With Stillinger-Weber (force field), we obtain for ordered Cd0.5Zn0.5S0.75Se0.25 in R3m, rhombohedral a bulk modulus B_0 of 71 GPa. With GGA-PBEsol, we obtain for ScRbC2O6 in R-3, rhombohedral a bulk modulus B_0 of 46 GPa. Calculations on LaAgCdP2 in P3m1 with GGA-PBEsol yield a bulk modulus B_0 of 83 GPa. With GGA-PBEsol, we obtain for NiIrW2 in Pmm2, orthorhombic a bulk modulus B_0 of 324 GPa.